compound  system  functional  remark  result
GaAs (F-43m) with 6.25% of the Ga atoms replaced by Zn (1.4×10²¹ cm⁻³)  periodic array of neutral dopants, at the undoped r2SCAN lattice, no spin-orbit coupling  LAK on r2SCAN geometries  the same calculation in HSE06 missed its lab check  computed change in the band gap (undoped host with as many holes in jellium) 0.001 eV; rise of the absorption edge (undoped host with as many holes in jellium) 0.626 eV; optical effective mass (undoped host with as many holes in jellium) 0.456 m_e; unscreened plasma energy (undoped host with as many holes in jellium) 2.04 eV
3.0×10²¹ cm⁻³ As-doped SiC (polytype 4H, P63mc, Si-site dopant fraction 6.25%)  periodic array of neutral dopants, site beside 4 C (quasi-cubic), at the undoped r2SCAN lattice, site symmetry 3m, no spin-orbit coupling  HSE06 on r2SCAN geometries  this method missed its lab check; another form is close in energy, and other methods may prefer it  computed change in the band gap (undoped host with as many electrons in jellium) -0.092 eV; optical effective mass (undoped host with as many electrons in jellium) 0.482 m_e; unscreened plasma energy (undoped host with as many electrons in jellium) 2.94 eV
In2O3 (Ia-3) with W on 6.25% of the In sites (1.9×10²¹ cm⁻³)  periodic array of neutral dopants, site beside 6 O, at the undoped r2SCAN lattice, site symmetry 2, no spin-orbit coupling  TASK on r2SCAN geometries  the same calculation in HSE06 missed its lab check; another form is close in energy, and other methods may prefer it  computed change in the band gap (undoped host with as many electrons in jellium) -0.098 eV; rise of the absorption edge (undoped host with as many electrons in jellium) 1.543 eV; optical effective mass (undoped host with as many electrons in jellium) 0.458 m_e; unscreened plasma energy (undoped host with as many electrons in jellium) 2.40 eV
2H-WS₂ (space group P63/mmc) with Ta replacing 3.12% of the W atoms (5.7×10²⁰ cm⁻³)  bulk layered crystal, periodic array of neutral dopants, at the undoped r2SCAN+rVV10 lattice, no spin-orbit coupling  HSE06 on r2SCAN+rVV10 geometries  this method missed its lab check  computed change in the band gap (undoped host with as many holes in jellium) -0.045 eV; optical effective mass (undoped host with as many holes in jellium) 0.694 m_e; unscreened plasma energy (undoped host with as many holes in jellium) 1.07 eV